Calculated properties

Compound; Space group; Case; Theory; Result
ordered K3AgI0.5Br1.5; C2, No. 5; -; r2SCAN+D4; calculated direct gap E_g,dir 2.368 eV
ordered Cs0.5K0.5LiSe; P4mm, No. 99; -; HSE06; "calculated direct gap E_g,dir 3.173 eV; directional harmonic mean hole mass ⟨1/m_h*⟩⁻¹ 0.919 m₀"
YTlSe2; P63/mmc; +2% biaxial strain in the (0001) plane, other dimensions held; GLLB-SC; calculated direct gap E_g,dir 3.271 eV
Y5InN6; P2/m, No. 10; biaxial ε_∥ = +0.8%, (010) plane; DD-RSH-CAM; calculated direct gap E_g,dir 1.764 eV